Computed values

Crystal	System	experimental value	Theory	Remark	Result
amorphous Sc0.7Zr0.3O1.2N0.3 on GaN	-	-	r²SCAN with hybrid band edges	a learned potential made the glass; this method failed a lab check: barrier for electrons	conduction band discontinuity ΔE_c (positive if higher in the insulator) 1.148 eV
R-3m Sb(01-15) on R3c ZnSnO3(11-20)	-	-	r²SCAN+rVV10 with HSE06 band edges	this method failed a lab check: a barrier's change between two metals on one substrate	Schottky barrier height for electrons -0.03 eV; Schottky barrier height for holes 3.18 eV
ZrRu on GaN(10-10)	-	-	r²SCAN with HSE06 band edges	this method failed its lab check	Schottky barrier height for electrons 0.68 eV; Schottky barrier height for holes 2.48 eV
Pt₃Sn (111) on top of Sr-ended SrHfO₃ (010) (orthorhombic perovskite structure)	-	-	r²SCAN+rVV10	this method failed a lab check: a work of adhesion's change between two substrates	separation work 1.14 J/m2; W_ad (capped at 2γ_metal) 1.14 J/m2; θ_c 109 degrees
Sc₂Se₃ (001) [Fddd] on top of ZnS (110) [F4̄3m]	-	-	r²SCAN+rVV10	-	ideal work of separation (W_sep) 1.09 J/m2; minimum distance across the interface d_min 2.44 Å; interfacial dipole shift -0.41 eV
NbSe₃ (101̄) [P2₁/m] on top of Sm₂O₂S (0001) [P3̄m1]	-	-	r²SCAN+rVV10	-	minimum distance across the interface d_min 2.46 Å; interfacial dipole shift 0.08 eV
Rh2Sb on AlGaSb2(001)	-	-	r²SCAN with HSE06 band edges	this method failed its lab check	Schottky barrier height for electrons 0.58 eV; Schottky barrier height for holes 0.27 eV
Pd₇Se₂ (001) [P2₁/c] on top of Al₂O₃ (100) [C2/m]	-	-	r²SCAN+rVV10	this method failed a lab check: work of separation	ideal work of separation (W_sep) 0.71 J/m2
Ge/AlAs heterojunction on a (110) Ge substrate	-	the interface of Ge with AlAs: valence band offset 0.95 eV (Ge's edge is the higher)	HSE06 with spin–orbit coupling	-	valence band discontinuity ΔE_v (positive if higher in the first layer) 1.257 eV; calculated band gap of the first layer 0.716 eV; calculated band gap of the second layer 1.967 eV
As substituting for Si at the type-B NiSi₂(111)/Si(111) interface	1.95×10¹⁴ per cm²	-	r²SCAN	an idealized interface; this method failed its lab check	n-type Schottky barrier height 0.10 eV; p-type Schottky barrier height 0.68 eV
La (0001) [P6₃/mmc] contact on SnO (001) [P4/nmm]	-	-	r²SCAN+rVV10 with HSE06 band edges	this method failed a lab check: a barrier's change between two metals on one substrate	Schottky barrier height for electrons -0.17 eV; Schottky barrier height for holes 0.41 eV
single-layer GaSe/Pd (111) interface	-	-	r²SCAN+rVV10	-	unrelaxed work of separation W_sep 1.118 J/m2; interface distance d 2.319 Å; contact work function 5.333 eV; vacuum level with the sheet relative to that without it -0.791 eV
CoB (210) [Pnma] contact on Bi₂TeO₅ (100) [Aem2]	-	-	r²SCAN+rVV10 with HSE06 band edges	this method failed a lab check: a barrier's change between two metals on one substrate	Schottky barrier height for electrons 0.72 eV; Schottky barrier height for holes 2.37 eV
Sc₃Si₅ contact to N-terminated diamond (110)	-	-	r²SCAN with HSE06 band edges	this method failed its lab check	Schottky barrier height for electrons 2.16 eV; Schottky barrier height for holes 3.14 eV
ScAg contact to AlN (0001)	-	-	r²SCAN	-	interface energy 0.67 J/m2
Ti₂Pd contact to O-terminated diamond (100)	-	-	r²SCAN	-	interface energy -5.21 J/m2
Au (111) [Fm3̄m] contact on HfS₂ (0001) [P3̄m1]	-	-	r²SCAN+rVV10 with HSE06 band edges	this method failed a lab check: a barrier's change between two metals on one substrate	Schottky barrier height for electrons 0.27 eV; Schottky barrier height for holes 1.57 eV
CoPt (001) [P4/mmm] on top of ZnAl₂O₄ (100) [Fd3̄m]	-	-	r²SCAN+rVV10	-	minimum distance across the interface d_min 1.87 Å; interfacial dipole shift -0.93 eV
Sn contact to GaN (0001)	-	-	r²SCAN	-	interface energy 0.97 J/m2
Ni (001) on top of YOF (0001) (rhombohedral oxyfluoride structure)	-	-	r²SCAN+rVV10	this method failed a lab check: a work of adhesion's change between two substrates	separation work 0.65 J/m2; W_ad (capped at 2γ_metal) 0.65 J/m2; θ_c 141 degrees
La₄Ti₃O₁₂ (101̄4) [R3̄]/AlAs (100) [F4̄3m] interface	-	-	r²SCAN+rVV10 with HSE06 band edges	-	valence band discontinuity ΔE_v (positive if higher in the film) -3.41 eV; conduction band discontinuity ΔE_c (positive if higher in the film) -0.89 eV
HfIr₃ (100) [Pm3̄m] on top of Ag₂ZnSnS₄ (001) [I4̄2m]	-	-	r²SCAN+rVV10	-	minimum distance across the interface d_min 2.35 Å; interfacial dipole shift 0.65 eV
RbI (100) [Fm3̄m]/BiOI (001) [P4/nmm] interface	-	-	r²SCAN+rVV10 with HSE06 band edges	-	valence band discontinuity ΔE_v (positive if higher in the film) 1.08 eV
amorphous Dy₀.₉Si₀.₁O₁.₃₃N₀.₁₅ on top of 4H-SiC	-	-	r²SCAN with hybrid band edges	a learned potential made the glass; 4f levels left out	valence band discontinuity ΔE_v (positive if higher in the semiconductor) 1.296 eV